Calculated properties

B5Lu3O12 (space group Pmna) by HSE => theoretical least direct gap 7.24 eV, theoretical band gap with spin-orbit coupling 7.14 eV
MgN8Na4Np3 (space group R-3m) by HSE => theoretical band gap 2.18 eV
ordered Zr0.5Ti1.5As (space group I4mm) by r²SCAN => absorption of a small sphere in water (400 to 700 nm) 17 μm²/μm³, absorption of a small sphere in water (700 to 1350 nm) 5.1 μm²/μm³
As3Ir4La2Sn (space group P-4m2) by r²SCAN => elastic constant (C11) 204 GPa, elastic constant (C12) 118 GPa, elastic constant (C13) 138 GPa, elastic constant (C33) 217 GPa, elastic constant (C44) 65.9 GPa, elastic constant (C66) 70.9 GPa
LaRh2AsP (space group P4/nmm) by r²SCAN => nearest neighbours (Rh–P) 2.35 Å, nearest neighbours (Rh–As) 2.52 Å, nearest neighbours (La–P) 3.15 Å
BaS4W (space group I4_1/a) by r²SCAN+rVV10 => theoretical least direct gap 1.79 eV, theoretical band gap with spin-orbit coupling 1.73 eV
Ga5MgSc4 (space group P4/mmm) by r²SCAN => shear modulus 27.9 GPa, Young's modulus 74.6 GPa, Poisson ratio 0.34, density 4.93 g/cm³, hydrostatic bulk modulus 76.0 GPa, universal anisotropy index 5.9
C12H8CdN10S2 (space group Aea2) by r²SCAN+SOC => r2SCAN gap with the coupling 2.43 eV
Cl8KNpRb2 (space group P2/m) by r²SCAN+rVV10 shifted to the HSE06 gap => theoretical onset above band gap 0.95 eV, onset of direct absorption at 10 per μm 3.09 eV, direct absorption at 589 nm 0.37 per μm, efficiency of an ideal solar cell 0.5 μm thick by direct absorption 3.2 %
Co4MgY (space group F-43m) by r²SCAN => magnetisation 0.75 T, spin polarisation at Fermi level -65 %
C4H18B10N2 (space group C2/c) by HSE => theoretical least direct gap 3.93 eV, theoretical band gap with spin-orbit coupling 3.92 eV
BaRuSn3 (space group I4mm) by r²SCAN => formation energy -0.41 eV/atom